| Compound | Symmetry | Theory | Result |
|---|---|---|---|
| CuZn2SnSe4 | I-42m | r2SCAN+rVV10 | maximum ρλ over the transport axes 127 ×10⁻¹⁶ Ω m² |
| Zn2Pt3Ti | P-3m1 | r2SCAN | real part of the relative permittivity at 633 nm -3.7; imaginary part of the dielectric function at 633 nm 15 |
| AgPt2Sr6 | P-31m | r2SCAN | unscreened Drude ħω_p 2.35 eV; lowest bare plasma energy over all polarisations 1.99 eV; energy of the lowest plasmon mode 9.70 eV; plasmonic quality factor −ε_1/ε_2 at 633 nm 0.88; solar energy absorption of an opaque layer 43 %; daylight transmittance of a 10 nm film 55 % |
| KMgH9C2O10 | P-1 | r2SCAN | mean Bader charge on potassium atoms 0.90 e; mean Bader charge on magnesium atoms 1.78 e; mean Bader charge on hydrogen atoms 0.64 e; mean Bader charge on carbon atoms 2.36 e; mean Bader charge on oxygen atoms -1.31 e |